First-principles data

GGA-PBEsol predicts that MgMnO3 (space group I4/mcm, no. 140) has a softest optical mode frequency at q = 0 (negative if unstable) of -262.1 1/cm. optB88-vdW gives K3As (tripotassium arsenide) (space group Fm-3m, no. 225) a softest optical mode frequency at q = 0 (negative if unstable) of 72.59 1/cm. GGA-PBEsol predicts that CuPt-ordered InP0.5As0.5 (space group R3m, no. 160) (-0.5% uniaxial deformation along [0001]) has a softest optical mode frequency at q = 0 (negative if unstable) of 45.60 1/cm. SevenNet-0+D3(BJ) (machine-learned potential) predicts that Lu2GaAlO6 (space group Cm) has a softest optical mode frequency at q = 0 (negative if unstable) of 30.04 1/cm. PET-MAD-S 1.6 (machine-learned potential) predicts that ordered AlP0.25As0.75 (space group R3m, no. 160) has a softest optical mode frequency at q = 0 (negative if unstable) of 61.60 1/cm. vdW-DF-C09 predicts that AgO4I (space group I-42m) (+1% biaxial strain in the (001) plane) has a softest optical mode frequency at q = 0 (negative if unstable) of 76.24 1/cm. GGA-PBE predicts that Al3P2Sb (space group P3m1) (on the lattice of Ga3P2Sb) has a softest optical mode frequency at q = 0 (negative if unstable) of 61.90 1/cm. GGA-PBEsol gives AsTe (space group Fm-3m, no. 225) ((001) in-plane biaxial strain of +0.5%) a softest optical mode frequency at q = 0 (negative if unstable) of 148.1 1/cm. GGA-PBE gives Pb2HfO4 (space group I4/mmm) (at 4 GPa) a softest optical mode frequency at q = 0 (negative if unstable) of -89.45 1/cm and a mean high-frequency relative permittivity of 7.075. GGA-PBEsol gives ordered Hf0.5Zr0.5O2 (space group P-4m2, no. 115) (+1.6% uniaxial deformation along [001]) a softest optical mode frequency at q = 0 (negative if unstable) of 85.19 1/cm and a mean high-frequency relative permittivity of 5.329. SevenNet-0 (machine-learned potential) gives Ce2YScO6 (space group P3m1) a softest optical mode frequency at q = 0 (negative if unstable) of 59.27 1/cm. MACE-MPA-0 (machine-learned potential) predicts that ordered TaAs0.5P0.5 (space group Imm2, no. 44) (uniaxial [010] strain of +4.5%, laterally clamped) has a softest optical mode frequency at q = 0 (negative if unstable) of 94.49 1/cm.